First-principles data

At the MS1 level, SnCdTlKTe4 (010) in I222, No. 23 (12.6 Å film) (remark: doubtful: it includes the strain energy of another functional's geometry) shows a surface energy σ of 0.13 J/m2.
At the DFT-HSE06 level, Ni5Mn (010) in Cmmm, No. 65 (5.2 Å film) (remark: doubtful: it includes the strain energy of another functional's geometry) shows a surface energy σ of 2.00 J/m2.
According to WC, Pd4LaGe2 (001) in P42/mnm, No. 136 (3.9 Å film) (remark: doubtful: it includes the strain energy of another functional's geometry) has a surface energy σ of 1.53 J/m2.
At the DFT-PBEsol level, In2Y6C (111) in Fm-3m, No. 225 (16.8 Å film) shows a surface energy σ of 1.08 J/m2.
At the HSEsol level, the (11-20) surface of Ru2IrCo in P-6m2 (4.0 Å film) (remark: doubtful: it includes the strain energy of another functional's geometry) shows a surface energy σ of 2.96 J/m2.
According to DFT-HSE06, CuZrGe (001) in P4/nmm, No. 129 (6.7 Å film) (remark: doubtful: it includes the strain energy of another functional's geometry) has a surface energy σ of 2.10 J/m2.
At the DFT-PBEsol level, NaICl2 (10-10) in P63/mmc, No. 194 (15.2 Å film) shows a surface energy σ of 0.08 J/m2.
At the MACE-MPA-0 (machine-learned potential) level, Sn6CuAu2Ni3 (11-20) in P-31m, No. 162 (7.0 Å film) shows a surface energy σ of 0.72 J/m2.
At the DFT-PBEsol level, TaNiO4 (110) in I41md, No. 109 (4.6 Å film) shows a surface energy σ of 0.97 J/m2.
According to PET-OMat-S (machine-learned potential), NiPt2Cs2Se4 (110) in Fmmm, No. 69 (8.5 Å film) has a surface energy σ of 0.62 J/m2.
According to DFT-r2SCAN, tetragonal AgCsCl2 (100) (12.4 Å film) has a surface energy σ of 0.21 J/m2.
According to DFT-HSE06, AuLa (001) in Pnma, No. 62 (8.9 Å film) (remark: doubtful: it includes the strain energy of another functional's geometry) has a surface energy σ of 0.99 J/m2.
At the DFT-PBEsol level, IrBa (11-20) in R-3m, No. 166 (8.7 Å film) shows a surface energy σ of 0.76 J/m2.
According to PET-OMat-S (machine-learned potential), chromium aluminum carbide (11-20) in R-3m, No. 166 (4.2 Å film) has a surface energy σ of 2.55 J/m2.
According to SG4, BiZnSrSb (100) in I4/mmm, No. 139 (6.7 Å film) (remark: doubtful: it includes the strain energy of another functional's geometry) has a surface energy σ of 0.68 J/m2.
At the DFT-PBEsol level, AgAsO3 (10-11) in R-3, No. 148 (12.4 Å film) shows a surface energy σ of 0.51 J/m2.